First-principles data

HSE06 run on AuAgBa₂As₂ (P6̄m2, No. 187) finished: density of electronic states g(E) within roughly 0.2 eV on either side of the Fermi level = 0.017 states/eV per atom
LDA run on CuZnLaCa (P3m1, No. 156) finished: density of electronic states g(E) within roughly 0.2 eV on either side of the Fermi level = 0.838 states/eV per atom
r2SCAN+rVV10 run on CoNiB2 (Amm2), at 8 GPa finished: density of electronic states g(E) within roughly 0.2 eV on either side of the Fermi level = 0.465 states/eV per atom, avg. Fermi velocity v_F = 3.631 10⁵ m/s, direction-averaged Drude plasma frequency = 5.136 eV, (ρλ)_avg over directions = 7.847 10⁻¹⁶ Ω m²
LDA run on Sn₂Ga (C2/m, No. 12) finished: density of electronic states g(E) within roughly 0.2 eV on either side of the Fermi level = 0.472 states/eV per atom, avg. Fermi velocity v_F = 11.97 10⁵ m/s
AM05 run on Ni₂SrB₂N (I4/mmm, No. 139) finished: density of electronic states g(E) within roughly 0.2 eV on either side of the Fermi level = 0.490 states/eV per atom
PBEsol run on Ga₃Co₄Fe (P4/mmm, No. 123) finished: density of electronic states g(E) within roughly 0.2 eV on either side of the Fermi level = 0.516 states/eV per atom, spin polarization near E_F = 12.59 %, Voigt–Reuss–Hill shear modulus = 83.15 GPa, VRH Young's modulus = 219.5 GPa, elastic tensor component C11 = 265.0 GPa, elastic tensor component C12 = 174.5 GPa
PBEsol run on ZrTa₂Si₆ (C222, No. 21) finished: density of electronic states g(E) within roughly 0.2 eV on either side of the Fermi level = 0.213 states/eV per atom, Voigt–Reuss–Hill shear modulus = 140.5 GPa, VRH Young's modulus = 333.6 GPa, ν_VRH = 0.187, v_L (polycrystal) = 6.880 km/s, transverse sound velocity v_t of the polycrystalline aggregate = 4.267 km/s
PBEsol run on AlLa₂SrC (P4/mmm, No. 123), in the SrLa₂AlO lattice finished: density of electronic states g(E) within roughly 0.2 eV on either side of the Fermi level = 0.954 states/eV per atom, direction-averaged Drude plasma frequency = 3.609 eV, bare in-plane plasma frequency ω_p,ab = 3.672 eV, c-axis unscreened plasma energy = 3.477 eV, (ρλ)_avg over directions = 15.53 10⁻¹⁶ Ω m², product of resistivity and electron mean free path in the ab plane = 15.08 10⁻¹⁶ Ω m²